Simulation summary

With r2SCAN, we obtain for a solid solution of 28% Ge in Si grown at 700 °C and containing 10^19.5 Ga dopant atoms per cm³ a decimal logarithm of the hole number density per cubic centimetre of 19.50, an acceptor level above the valence band maximum of 0.0310 eV and a dopant supersaturation of -0.264 eV.

With HSE06, we obtain for Ca3Mg2Sb2Te2 (space group R-3m) a calculated electronic band gap of 1.64 eV.